* Bi2N2Se3 [No. 2]: r2SCAN+rVV10 shifted to the HSE06 gap calculated onset above band gap 0.31 eV, onset of direct absorption at 10 per μm 1.98 eV, efficiency of an ideal solar cell 0.5 μm thick by direct absorption 23.2 %
* BaAg2GeTe3S [No. 1]: r2SCAN+rVV10 shifted to the HSE06 gap calculated onset above band gap 0.04 eV, onset of direct absorption at 10 per μm 2.14 eV, direct absorption at 589 nm 8.6 per μm, efficiency of an ideal solar cell 0.5 μm thick by direct absorption 15.2 %
* CaTi2O4 [No. 88]: r2SCAN+U shifted to the HSE06 gap calculated onset above band gap 0.18 eV, onset of direct absorption at 10 per μm 2.91 eV, direct absorption at 589 nm 0.00 per μm, efficiency of an ideal solar cell 0.5 μm thick by direct absorption 12.5 %
* KBiMgS3 [P21/m]: r2SCAN shifted to the HSE06 gap + SOC calculated onset above band gap 0.16 eV, onset of direct absorption at 10 per μm 2.48 eV, direct absorption at 589 nm 0.00 per μm, efficiency of an ideal solar cell 0.5 μm thick by direct absorption 14.8 %
* Zr2Ni2GaSb [No. 122]: r2SCAN shifted to the HSE06 gap calculated onset above band gap 0.14 eV, onset of direct absorption at 10 per μm 1.35 eV, direct absorption at 589 nm 44 per μm, efficiency of an ideal solar cell 0.5 μm thick by direct absorption 20.7 %
* AgSnTeO6 [No. 15]: r2SCAN shifted to the HSE06 gap calculated onset above band gap 0.09 eV, onset of direct absorption at 10 per μm 2.01 eV, direct absorption at 589 nm 26 per μm, efficiency of an ideal solar cell 0.5 μm thick by direct absorption 21.9 %
* HgPuI3 [No. 2]: r2SCAN+rVV10 shifted to the HSE06 gap calculated onset above band gap 0.04 eV, onset of direct absorption at 10 per μm 3.56 eV, direct absorption at 589 nm 3.6 per μm, efficiency of an ideal solar cell 0.5 μm thick by direct absorption 25.0 %
* V3SIBr6 [Cm]: r2SCAN+U+rVV10 shifted to the HSE06 gap calculated onset above band gap 0.10 eV, onset of direct absorption at 10 per μm 2.38 eV, direct absorption at 589 nm 0.00 per μm, efficiency of an ideal solar cell 0.5 μm thick by direct absorption 18.4 %
* In4Te3 [No. 58]: r2SCAN+rVV10 shifted to the HSE06 gap calculated onset above band gap 0.04 eV, onset of direct absorption at 10 per μm 1.41 eV, direct absorption at 589 nm 34 per μm, efficiency of an ideal solar cell 0.5 μm thick by direct absorption 12.4 %
* MnMoN2 [No. 194]: r2SCAN shifted to the HSE06 gap calculated onset above band gap 0.51 eV, onset of direct absorption at 10 per μm 2.15 eV, direct absorption at 589 nm 8.1 per μm, efficiency of an ideal solar cell 0.5 μm thick by direct absorption 18.0 %
* C12H12ClFN2O3 [No. 2]: r2SCAN+rVV10 shifted to the HSE06 gap calculated onset above band gap 0.11 eV, onset of direct absorption at 10 per μm 2.98 eV, direct absorption at 589 nm 0.00 per μm, efficiency of an ideal solar cell 0.5 μm thick by direct absorption 4.7 %
* AgPdF6 [No. 2]: r2SCAN shifted to the HSE06 gap calculated onset above band gap 0.05 eV, onset of direct absorption at 10 per μm 2.95 eV, direct absorption at 589 nm 0.00 per μm, efficiency of an ideal solar cell 0.5 μm thick by direct absorption 12.7 %
* LaCoTcO6 [No. 149]: r2SCAN+U shifted to the HSE06 gap calculated onset above band gap 0.09 eV, onset of direct absorption at 10 per μm 2.94 eV, direct absorption at 589 nm 2.9 per μm, efficiency of an ideal solar cell 0.5 μm thick by direct absorption 20.7 %
* CsMnRu2O8 [No. 2]: r2SCAN shifted to the HSE06 gap calculated onset above band gap 0.13 eV, onset of direct absorption at 10 per μm 2.05 eV, efficiency of an ideal solar cell 0.5 μm thick by direct absorption 22.3 %
* KGaPo2 [No. 140]: r2SCAN+rVV10 shifted to the HSE06 gap calculated onset above band gap 1.01 eV, onset of direct absorption at 10 per μm 2.19 eV, direct absorption at 589 nm 5.1 per μm, efficiency of an ideal solar cell 0.5 μm thick by direct absorption 9.4 %
* ZrSnTe3 [No. 62]: r2SCAN+rVV10 shifted to the HSE06 gap calculated onset above band gap 0.05 eV, onset of direct absorption at 10 per μm 1.17 eV, direct absorption at 589 nm 36 per μm, efficiency of an ideal solar cell 0.5 μm thick by direct absorption 19.0 %